Computed values

At the r2SCAN+rVV10 shifted to the HSE06 gap level, tetragonal Cs₂AgCl₇ (I4/mmm) shows a static refractive index n(0) of 2.34, an optical permittivity ε_opt of 5.48, a real refractive index (589 nm) of 3.11, a birefringence in the long-wavelength limit of 0.115, an optical anisotropy Δn (589 nm) of 1.000 and a direct-transition absorption onset at α = 1 × 10⁴ cm⁻¹ of 1.76 eV.

According to r2SCAN shifted to the HSE06 gap + spin-orbit coupling, orthorhombic KPaUO₆ (Imma) has a static refractive index n(0) of 1.88, an optical permittivity ε_opt of 3.53, a real refractive index (589 nm) of 1.93, a birefringence in the long-wavelength limit of 0.005, an optical anisotropy Δn (589 nm) of 0.013 and an Abbe number of 23.

At the DFT (r2SCAN) level, monoclinic Sc₆GeTe₃S₂ (C2/m) shows a Sc 3d orbital occupancy per atom of 1.9, a mean energy of the filled scandium 3d states measured from the Fermi level of -2.85 eV, a Ge 4s orbital occupancy per atom of 1.4, a mean energy of the filled germanium 4s states measured from the Fermi level of -8.99 eV, a Ge 4p orbital occupancy per atom of 3.4 and a mean energy of the filled germanium 4p states measured from the Fermi level of -2.39 eV.

At the DFT (r2SCAN) level, tetragonal La₂PdAl (P4/mmm) shows an electronic density of states at the Fermi level N(EF) of 0.49 per eV per atom.

According to r2SCAN+U+rVV10, rhombohedral TiGeO₃ (R3̄) has a bulk modulus of 49 GPa.

At the r2SCAN+U level, orthorhombic BaHo₂NiO₅ (Immm) shows a Ba 5p orbital occupancy per atom of 5.9, a VBM-referenced center of mass of the occupied Ba 5p partial DOS of -11.86 eV, a Ho 5d orbital occupancy per atom of 1.3, a VBM-referenced center of mass of the occupied Ho 5d partial DOS of -3.17 eV, a Ni 3d orbital occupancy per atom of 8.2 and a VBM-referenced center of mass of the occupied Ni 3d partial DOS of -2.95 eV.

At the r2SCAN+U+rVV10 level, cubic Rb₂NaMnBr₆ (Fm3̄m) shows an ε2^inter(3 eV) of 1.1 and an ε2^inter(5 eV) of 0.95.

At the DFT (r2SCAN) level, orthorhombic ZrPd₆Pt₅ (Immm) shows an ε2^inter(3 eV) of 14 and an ε2^inter(5 eV) of 6.0.

At the DFT (r2SCAN) level, orthorhombic La₂MgH₈ (Immm) shows a Mg quadrupolar coupling constant CQ (absolute value) of 10.1 MHz and a maximum magnesium nuclear quadrupole resonance (NQR) frequency of 2.99 MHz.

At the r2SCAN+rVV10 level, monoclinic K₂PuI₄Cl₂ (C2/m) shows a VB1–VB2 splitting in the spin channel of the VBM of 0.14 eV.

According to r2SCAN+U, cubic perovskite lead manganite has a color coordinate L* of 47, a CIELAB a* (+ red, − green) of -1, a colour coordinate b* of -1 and a C* value in CIELAB color space of 2.

Measurements on KGdW2O8 (C2/c) find a band gap of 4.05 eV and a band gap of 4.3 eV (single crystal). At the hybrid DFT (HSE06) level, alpha-potassium gadolinium tungstate shows a calculated min. direct gap of 4.71 eV and a calculated SOC-corrected band gap of 4.63 eV.

At the DFT (r2SCAN) level, cubic Ti₇NbN₈ (Fm3̄m) shows an unscreened Drude plasma energy of 7.06 eV, a lowest plasmon energy of 2.90 eV, a photon-energy span of the clear window above the plasmon of 0.00 eV, a plasmonic FOM (−Re ε/Im ε) at 633 nm of 4.6, an absorptance averaged over the solar spectrum in the opaque limit of 20 % and a light transmittance τv of a 10 nm layer of 67 %.

At the r2SCAN+rVV10 level, Cs3GaBi2 (Ibam) shows a Bi quadrupolar coupling constant CQ (absolute value) of 637 MHz and a maximum bismuth nuclear quadrupole resonance (NQR) frequency of 105 MHz.

According to r2SCAN shifted to the HSE06 gap, K3NaPu2O6 (C2/m) has a direct-transition absorption onset at α = 1 × 10⁴ cm⁻¹ of 2.98 eV, a calculated excess of the optical onset over the energy gap of 0.29 eV, a direct-transition absorption onset at α = 10 × 10⁴ cm⁻¹ of 3.23 eV, an absorption coefficient at 589 nm from direct transitions of 0.00 per μm and a photovoltaic efficiency limit of a 0.5 μm film from direct optical transitions of 4.4 %.

At the DFT (r2SCAN) level, NaTl3Zn2F8 (P-3m1) shows an average atomic basin volume of sodium from Bader analysis of 7.8 Å^3, an average atomic basin volume of thallium from Bader analysis of 28.2 Å^3, an average atomic basin volume of zinc from Bader analysis of 10.8 Å^3 and an average atomic basin volume of fluorine from Bader analysis of 15.6 Å^3.